First-principles data

LAK on r²SCAN geometries predicts that an O vacancy (charge +1; the missing O was bonded to 2 In, 1 Ga and 1 Zn; nearest metals Zn at 2.2 Å, In at 2.2 Å, In at 2.4 Å, Ga at 2.8 Å and Zn at 3.2 Å) in amorphous InGaZnO4 (remark: not checked against measurements; a learned potential made the glass; it may ionize in a larger cell; this form is never the stable one in HSE06) has a square root of the second central moment of the full EPR spectrum due to In, Ga and H hyperfine interactions of 331.6 mT, a second-moment width √M2 of the full In, Ga and H ESR hyperfine envelope omitting the nucleus with the largest share of M2 of 34.9 mT and a participation ratio P of the spin distribution (~170-atom cell, whole cell = 1) of 0.054.